Calculations on the In impurity on the (0001) surface of hexagonal elemental ruthenium [No. 194] (close-packed A step with fourfold microfacet, stepped (01-19) without reconstruction (A and B steps alternate, average terrace width 10.5 Å), substitutional In_Ru in the step-edge row, 8.1 Å of step per In) with PBEsol yield a vertical distance above the unrelaxed step edge of 0.28 Å, a Δx from the unrelaxed step edge (+x towards the lower terrace) of 0.08 Å and a shortest In-Ru interatomic distance of 2.78 Å.
With PBEsol, we obtain for the Ru impurity on the (111) surface of cubic copper [No. 225] (Ru adatom attached to the close-packed B-type step (triangular microfacet) of unreconstructed vicinal (332), terrace width 11.7 Å, one Ru per 7.6 Å of step) a vertical distance above the unrelaxed step edge of -0.17 Å, a Δx from the unrelaxed step edge (+x towards the lower terrace) of 2.05 Å and a shortest Ru-Cu interatomic distance of 2.41 Å.
With PBEsol, we obtain for adsorbed atomic H on the (111) surface of Pt [Fm-3m] (unreconstructed, with the A step (close-packed, with a square microfacet), on the vicinal (557) surface with terraces 13.6 Å wide, one H per 8.3 Å of step, with H at the step, in an fcc hollow, bonded to 1 Pt of the terrace and 2 Pt of the step's foot) a vertical distance above the unrelaxed step edge of -1.21 Å, a Δx from the unrelaxed step edge (+x towards the lower terrace) of 2.48 Å and a shortest H-Pt interatomic distance of 1.83 Å.
With PBEsol, we obtain for the solute W on the (110) surface of Mo [Im-3m] (unreconstructed, with the step along [1-11], on the vicinal (5 4 -1) surface with terraces 11.5 Å wide, one W per 8.1 Å of step, with W attached to the step as an adatom) a vertical distance above the unrelaxed step edge of -0.32 Å, a Δx from the unrelaxed step edge (+x towards the lower terrace) of 2.43 Å and a shortest W-Mo interatomic distance of 2.39 Å.